Calculations on a substitutional gallium impurity at the nitrogen site (Ga_N) in Ta2N (P-31m) (energetically preferred site among the inequivalent ones) with r²SCAN yield a q_Bader(Ga) of -1.32 e, a local magnetic moment on Ga of 0 Bohr magnetons, a relaxation volume of 15.9 Å^3 and a minimum Ga-Ta distance of 2.40 Å.

With r²SCAN, we obtain for a fluorine–lithium defect pair (F_i–Li_Ga) in wurtzite GaN (in the q = -1 charge state) an average net Bader charge of 4 gallium atoms at a distance of 3.3 Å from the defect centre of 1.61 e, a Q_N (Bader, single atom at r = 3.4 Å from the defect centre) of -1.63 e, an average net Bader charge of 2 gallium atoms at a distance of 3.4 Å from the defect centre of 1.60 e and a Q_N (Bader, single atom at r = 3.5 Å from the defect centre) of -1.61 e.

With r²SCAN, we obtain for gallium diffusing interstitially in Mo3Si (Pm-3n) a Bader charge on Ga at the saddle point of -0.30 e, a local magnetic moment on Ga in the transition state of 0 Bohr magnetons, a transition-state relaxation volume of 22.2 Å^3, a shortest Ga–Mo separation in the transition-state geometry of 2.31 Å and a shortest Ga–Si separation in the transition-state geometry of 2.39 Å.

Calculations on a substitutional gallium impurity at the vanadium site (Ga_V) in VN (P-6m2) with r²SCAN yield a q_Bader(Ga) of 1.45 e, a local magnetic moment on Ga of 0.04 Bohr magnetons, a relaxation volume of 2.8 Å^3, a minimum Ga-N distance of 2.12 Å and a minimum Ga-V distance of 2.64 Å.

Calculations on Al on Ga's site next to Mg on Ga's site in β-Ga2O3 (C2/m) (charge -1, on the Ga site with 6 O at 1.94 to 2.08 Å) with r²SCAN yield a Q_Ga (Bader, single atom at r = 2.9 Å from the defect centre) of 1.90 e, a Q_O (Bader, single atom at r = 3.2 Å from the defect centre) of -1.39 e, an average net Bader charge of 2 oxygen atoms at a distance of 3.3 Å from the defect centre of -1.36 e, a Q_O (Bader, single atom at r = 3.4 Å from the defect centre) of -1.34 e, a Q_Ga (Bader, single atom at r = 4.0 Å from the defect centre) of 2.00 e and an average net Bader charge of 2 gallium atoms at a distance of 4.5 Å from the defect centre of 1.99 e.

Calculations on a substitutional gallium impurity at the carbon site (Ga_C) in HfC (Fm-3m) with r²SCAN yield a q_Bader(Ga) of -0.98 e, a local magnetic moment on Ga of 0 Bohr magnetons, a relaxation volume of 12.0 Å^3 and a minimum Ga-Hf distance of 2.51 Å.

With r²SCAN, we obtain for N on As's site next to Te on As's site in zinc-blende GaAs (F-43m) (charge +1) a Q_Ga (Bader, single atom at r = 5.1 Å from the defect centre) of 0.67 e, an average net Bader charge of 2 arsenic atoms at a distance of 5.1 Å from the defect centre of -0.67 e, an average net Bader charge of 2 arsenic atoms at a distance of 5.2 Å from the defect centre of -0.67 e and a Q_As (Bader, single atom at r = 5.9 Å from the defect centre) of -0.67 e.